Computed values

Calculations on Sn3S5Se (P3m1) (pressurized to 1 GPa) with PBE+D3(BJ) yield a hole mass (harmonic mean over directions) of 0.610 m_e. Calculations on tantalum niobium molybdenum carbide (Ta4NbMo3C4) (Pm) with MACE-MPA-0 (machine-learned potential) yield a shear modulus (Hill average) of 109.7 GPa, a Young's modulus (Hill average) of 289.9 GPa, a Poisson's ratio (Hill average) of 0.321, a longitudinal speed of sound in a polycrystal of 5.899 km/s, a transverse speed of sound in a polycrystal of 3.027 km/s and an elastic Debye temperature of 425.8 K.